First-principles data

| compound | space group | system | theory | remark | result |
|---|---|---|---|---|---|
| TaPt₃TeSe₇ | Pm | 2D sheet, layer count 2 | HSE06+D3(BJ) | doubtful | E_vac − E_F 4.66 eV |
| IrGe(100) surface | Pnma | 8.3 Å thick film | PBEsol | - | DOS within ~0.2 eV of E_F 0.725 states/eV per atom |
| Cu₄Ni₄Pd(001) surface | I4/mmm | 5.3 Å thick film | MACE-MPA-0 (machine-learned potential) | - | surface energy per unit area 1.76 J m⁻² |
| Sc₃AsTe(010) surface | P2₁/m | 5.9 Å thick film | r2SCAN | - | mean distance to the closest neighbouring atom 2.755 Å; geometric slab thickness excluding atomic radii 4.147 Å; shortest interatomic distance 2.646 Å |
| Ta3NbV | C2/m | - | SCAN | doubtful: it includes the strain energy of another functional's geometry | formation energy 0.03 eV per atom |
| V4CuTe8 | F-43m | (001) surface, 16.1 Å film | HSE06 | doubtful: the cells may be in different spin or electronic states, so their differences needn't come from the stated change | net spin moment 0.54 Bohr magnetons per atom |
| Ga₄InCu₃Y₂ | C222 | - | HSE06 | - | DOS within ~0.4 eV of E_F 0.303 states/eV per atom |
| MAX-phase GaTi₂C(112̄0) surface | - | 6.1 Å thick film | r²SCAN+SOC | doubtful: it includes the strain energy of another functional's geometry | surface energy per unit area 2.45 J m⁻² |
| YRe4Si2 | P42/mnm | (001) surface, 10.3 Å film | r²SCAN+D3(BJ) | - | DOS within ~0.2 eV of E_F 0.479 states/eV per atom |
| Ag2CdSiSeTe3 | P1 | - | PET-OMAD-S (machine-learned potential) | - | Debye temperature from elastic wave velocities 169.6 K |
| V₃TiO₈ | C222 | - | HLE17 | - | calculated band-gap energy 0.00 eV |
| Sn6Ge5Si5 | P3m1 | As substituting for Ge (site 3 of 5), 1 in 15 | r²SCAN+D3(BJ)-ATM | - | calculated energy of the lowest unoccupied state relative to the highest occupied state 0.000 eV |
| HgMnF6 | R-3 | - | MS-PBEl | - | largest local spin magnetic moment μ_spin 2.728 μB |
| ZrTiCrN₃(110) surface | I4mm | 8.7 Å thick film | BEEF-vdW | - | net spin moment 0.45 Bohr magnetons per atom |
| RuCoSrGe₂ | I4̄m2 | Ir on the Co site (Ir_Co), 1 out of 5 | r²SCAN+rVV10 | - | DOS within ~0.4 eV of E_F 0.471 states/eV per atom |
| Ag₂Ba₂AsSb(112̄0) surface | P6̄m2 | 7.0 Å thick film | HISS | - | calculated minimum direct band gap 0.754 eV |
| Al₂Ag₂S₃Te | C2 | - | PBEsol | - | CBM effective mass 0.19 m_0 |
| Al₃GaP₂As₂ | P4̄m2 | neutral Al antisite on the As site (Al_As), 32 atoms/cell | PBEsol | doubtful: the moment doesn't fit the electron count, so bands are partly filled on this k-mesh | M_tot per cell 0.575 μB; largest local spin magnetic moment μ_spin 0.048 μB |
| CuPd₂Pt₆ | P6̄m2 | Ga on the Pt site (Ga_Pt) (next to 3 Cu and 9 Pt), 16.7% Ga substitution | LDA (VWN) | - | DOS within ~0.4 eV of E_F 1.108 states/eV per atom |
| GaCu₂AgSc₄(101̄0) surface | R3̄m | 4.0 Å thick film | r2SCAN | - | DOS within ~0.2 eV of E_F 1.074 states/eV per atom |
| ZnBe₂BaB₂O₆F₂ | P3̄ | neutral Zn antisite on the Be site (Zn_Be), 42 atoms/cell | HSE06 | - | calculated largest gap near E_F 6.778 eV; calculated energy of the lowest unoccupied state relative to the highest occupied state 6.778 eV |
| Sn₂AuPd₃Sb₆ | R3̄ | - | HSE06 | doubtful: it includes the strain energy of another functional's geometry | formation energy -0.32 eV per atom |
| CeRuSiH | P4/nmm | neutral Ce vacancy, 32-atom cell, from the pure elements | N12 | doubtful: it includes the strain energy of another functional's geometry | E_form 5.11 eV |
| Fe5Co7 | P3m1 | - | PBEsol+DMFT | - | largest instantaneous d-shell magnetic moment 2.158 μB |